Zr₂CSn MAX phase in P6₃/mmc, #194, substitutional boron impurity at the carbon site (BC), 1 out of 8 by PBE -> cell length a 3.392 Å, cell parameter along the c axis 14.72 Å, ⟨d⟩ from the doped site to its 6 NNs 2.356 Å, relative change in volume per atom 0.829 %
D019 Ti3Sn in P63/mmc, (0001) surface, 4.7 Å film by PBEsol -> average DOS within approximately ±0.2 eV of the Fermi level 1.986 states/eV per atom
rhombohedral InAgAsI(11-20) surface in R3m, #160, 4.3 Å thin film by PET-OMat-S+D3(BJ) (machine-learned potential) -> surface formation energy 0.37 J m-2
monoclinic ordered WSe₁.₅Te₀.₅ in C2/m, #12, 2D sheet, layer count 1 by PBE+D3(BJ) -> ΔHf -0.30 eV per atom
SnGeBi₃SbSe₈, 2D sheet by MACE-MPA-0 (machine-learned potential) -> ΔHf -0.34 eV per atom
trigonal AlIn₃Sc₂N₆ in P3m1, #156 by MS2 (remark: doubtful: it includes the strain energy of another functional's geometry) -> ΔHf -0.76 eV per atom
orthorhombic In₄Cu in Ccce, #68 by PBEsol -> average DOS within approximately ±0.2 eV of the Fermi level 0.354 states/eV per atom
monoclinic PtWTa₂Si₄ in Pm, #6 by PBE -> cell length a 4.746 Å, b lattice parameter 4.190 Å, cell parameter along the c axis 6.199 Å, density 11.64 g/cm³, mean distance to the closest neighbouring atom 2.507 Å, conventional unit cell angle β 99.08 °
trigonal Al₃NP₂ in P3m1, #156, neutral aluminum vacancy (VAl) (next to 3 N and 1 P), 24-atom simulation cell by HSE06 (remark: doubtful: the moment doesn't fit the electron count, so bands are partly filled on this k-mesh) -> computed largest energy gap near the Fermi level 0.999 eV, computed energy gap between occupied and unoccupied states 0.000 eV, net magnetic moment of the simulation cell (spin only) 1.998 μ_B, maximum atom-resolved spin moment 0.392 μ_B
orthorhombic tungsten diphosphide(010) surface, 16.7 Å thin film by revPBE -> average DOS within approximately ±0.2 eV of the Fermi level 0.302 states/eV per atom
Mg3Zn3Al4N8 in C2 by PET-OMAD-S+D3(BJ) (machine-learned potential) -> average volume per atom 10.8 A^3/atom
cubic In₃K(110) surface in Fm-3m, #225, 8.0 Å thin film by PBEsol -> mean distance to the closest neighbouring atom 3.227 Å, slab thickness d between the centres of the outermost atoms 7.147 Å, shortest interatomic contact 3.118 Å